Q: What does DFT-HSE06 give for C on Si's site near the interface of SiO2 on 4H-SiC(11-20) (2.1 Å into the amorphous SiO2 from interface 2, at a site bonded to 4 O) (remark: one site in one model; includes a wider rearrangement of the stack; involves a charge that breaks a bond of the interface's own; this method missed its lab check)?
A: The transition level above valence band of 4H-SiC (0/-1) is 1.72 eV, the transition level below conduction band of 4H-SiC (0/-1) is 1.42 eV, the transition level above valence band of amorphous SiO2 (0/-1) is 3.87 eV and the transition level below conduction band of amorphous SiO2 (0/-1) is 3.60 eV.

Q: What does ωB97M-V/SMD//B3LYP-D4 give for the third transition state in the aqueous cleavage of the Si-C bond of SiF3-C6H5 (a cluster model of a low-k film, as made or after a plasma) by OH⁻ (3 further explicit waters, etchant at 1 mol/L, associative path; at this point: Si-C breaks and H transfer)?
A: The Si-C Wiberg bond order (bond to the leaving group) is 0.34, the intrinsic atomic orbital charge on the central Si is 1.92 e and the intrinsic atomic orbital charge on the leaving C is -0.41 e.

Task: estimate the LAK on r2SCAN geometries result for a Ga atom (bonded to 5 O; 3.56 Å from the defect) at an O vacancy holding one H (charge +1; as H on metal; the missing O was bonded to 1 In and 2 Ga; nearest metals Ga at 2.1 Å, In at 2.5 Å, Ga at 2.6 Å, Ga at 3.2 Å and Ga at 3.4 Å) in amorphous In-Ga-Zn oxide (In:Ga:Zn = 1:4:1) (remark: such values missed their lab check; a learned potential made the glass).
Answer: quadrupole coupling C_Q of ⁷¹Ga 13.8 MHz

Task: estimate the HSE06 ΔSCF on r2SCAN+rVV10 geometries result for a surface O atom (bonded to Si, and to Ti of the adsorbate; level with the adsorbate-free surface's top heavy atom) beside the adsorbed product of the step O-H* + TiCl4 → O-TiCl3* + HCl on Si0.5Ge0.5(100) with OH and H coadsorbed at the Si and Ge sites, respectively, of every dimer, on alternate sides of the row (surface concentration Γ = 0.82 nm⁻²) (remark: its lab check passed, but had no case like this; one random arrangement of the alloy; the product may have lower forms; less sure, as electrons probably drifted into a level that the hole pulls down).
Answer: core-level O 1s binding energy (from the vacuum level of the adsorbate-free surface, calibrated to one measured line) 536.09 eV

Q: What does r2SCAN ΔSCF on r2SCAN+rVV10 geometries give for an N atom (in C2H6N; bonded to 2 C, and to 2 Mo of the surface) of reacted ZrCp(NMe2)3 (split into C9H17N2Zr (on Mo and O) and C2H6N (on Mo)) on p(2×1)-O/Mo(110) (0.5 ML, threefold hollow) (surface concentration Γ = 0.89 nm⁻²) (remark: not checked against measurements; other products may be lower)?
A: The core-level N 1s binding-energy shift (relative to N bonded to 2 C and Zr in gaseous ZrCp(NMe2)3, a mean over 3 such atoms, after adding the adsorbate-free surface's work function) is 0.57 eV, the initial-state part of the N 1s shift (relative to N bonded to 2 C and Zr in gaseous ZrCp(NMe2)3, a mean over 3 such atoms, after adding the adsorbate-free surface's work function) is 2.78 eV and the final-state (screening) part of the N 1s shift (relative to N bonded to 2 C and Zr in gaseous ZrCp(NMe2)3, a mean over 3 such atoms, after adding the adsorbate-free surface's work function) is -2.21 eV.

Q: What does RPBE-D3//r2SCAN+rVV10 give for InMe3 adsorbed on α-cristobalite SiO2(101) with 4.9 Cl per nm² (molecular adsorbate, areal density 0.61 nm⁻²) (remark: not checked against measurements)?
A: The adsorption energy (negative if bound) is -0.44 eV.

Q: What does DFT-r2SCAN give for ordered Ga-for-Ge substitution (1 per 16 Ge sites) in Ge (space group Fd-3m) (neutral Ge15Ga supercell, space group F-43m, (111)[11-2] shear, all other stress components relaxed) (remark: not checked against measurements; earlier instabilities weren't tested)?
A: The ideal shear strength (first peak of the true stress) is 6.20 GPa, the engineering shear strain at the peak stress is 28 % and the change in the ideal shear strength from the pure host's is 0.1 %.

Q: What does DD-r2SCAN give for a Si-on-N antisite paired with a Mg substitutional on Si in beta-Si3N4 (N site in a shell of 3 Si, mean radius 1.73 Å, charge states 0 and -1 with net moments of 1 μB and 0 μB respectively, the 0 state being metastable) (remark: it has rearranged away from the named sites)?
A: The mass-weighted displacement ΔQ between the charge states (0/-1) is 2.84 amu^½ Å and the largest displacement of an atom between the charge states (0/-1) is 0.46 Å.

Q: What does r2SCAN ΔSCF on r2SCAN+rVV10 geometries give for a C atom (in C6H18HfN3; bonded to 3 H and N; one of 6 alike) of the adsorbed product of the step O-H* + Hf(NMe2)4 → O-Hf(NMe2)3* + HNMe2 on hydroxylated monoclinic ZrO2(001), with 7.5 bridging OH per nm² (coverage 0.93 per nm²) (remark: its lab check passed, but had no case like this; the product may have lower forms)?
A: The core-level C 1s binding energy (from the vacuum level of the adsorbate-free surface, calibrated to one measured line) is 290.32 eV.

Task: estimate the HSE06 on r2SCAN geometries result for an O atom (bonded to 1 In and 2 Ga at 1.83 to 2.20 Å) in amorphous 2:1:3 indium-gallium-zinc oxide (sample 3, generated by quenching, no defect introduced) (remark: such values missed their lab check; a learned potential made the glass).
Answer: quadrupole coupling C_Q of ¹⁷O 3.82 MHz

Task: estimate the DFT-HSE06 result for Ga on Si's site next to S on Si's site in diamond cubic Si (space group Fd-3m) (net spin 0 μB at charge +1 and 1 μB at charge 0) (remark: such values missed their lab check).
Answer: relaxation energy (charge +1, from the geometry of charge 0) 0.04 eV, Huang Rhys factor (charge +1, from the geometry of charge 0) 2.0, effective phonon energy (charge +1, along the +1/0 configuration coordinate) 21 meV, relaxation energy (charge 0, from the geometry of charge +1) 0.04 eV, Huang Rhys factor (charge 0, from the geometry of charge +1) 1.8 and effective phonon energy (charge 0, along the +1/0 configuration coordinate) 20 meV

Q: What does TASK give for N on O's site near the interface of amorphous Al2O3 on amorphous InGaZn4O7 (0.8 Å into the amorphous Al2O3 from interface 1, at a site bonded to 2 Al + 1 Zn) (remark: one site in one model; the same calculation in HSE06 missed its lab check)?
A: The transition level above valence band of amorphous InGaZn4O7 (0/-1) is 1.32 eV.

Q: What does r2SCAN+rVV10//rev-vdW-DF2 give for solid Hf(C8H16NO)4 (C8H16NO has SMILES CC(C)N=C([O-])C(C)(C)C) (molecular crystal, space group Cc, 2 formula units per primitive cell, hypothetical packing copied from the Zr analogue) (remark: the same calculation in rev-vdW-DF2 missed its lab check on differences between like compounds)?
A: The static sublimation energy (no vibrations) is 165.9 kJ/mol and the sublimation enthalpy at 298 K is 162.4 kJ/mol.

Q: What does r2SCAN+rVV10//rev-vdW-DF2 give for decomposition of SiHCl3* to SiHCl2* + Cl* on Co/Si-terminated CoSi(100) preloaded with 1.9 (Cp)/nm² (lateral cell area: 1.56 nm²) (remark: not checked against measurements; the slab's lower magnetic state isn't used)?
A: The reaction energy (each species adsorbed separately) is -1.51 eV.

Q: What does DFT-r2SCAN give for Y on Al's site next to a vacancy of O in α-Al2O3 (space group R-3c) (net spin 1 μB at charge +3 and 0 μB at charge +2) (remark: one charge would lose its carrier to a band; such energies were too low in their lab check)?
A: The vertical emission energy if radiative (electron capture at charge +3) is 6.25 eV and the vertical photoionization energy (hole release from charge +3) is 0.90 eV.

Q: What does r2SCAN on HSE06 geometries give for F on O's site next to a vacancy of Mg in MgO (space group Fm-3m) (charge 0, spin 1/2, about C4v symmetry, nucleus: F with 5 Mg at 2.07 to 2.18 Å, part of the defect, 4.31 Å from the atom with the most spin) (remark: HSE06, which gave the structure, may spread the hole too far)?
A: The net spin on the atom (in its Voronoi cell) is 0.000 electrons.